DFT results

GaAl2PAs2 (Cm) by hybrid DFT (HSE06) → computed smallest direct gap 2.284 eV
SnWO5 (Pm) by GLLB-SC → computed smallest direct gap 2.470 eV